| crystal | symmetry | case | theory | calculated band gap E_g [eV] |
|---|---|---|---|---|
| ZrI4 | C2/c | -2.25% biaxial strain in the (001) plane | DFT-LDA | 1.42 |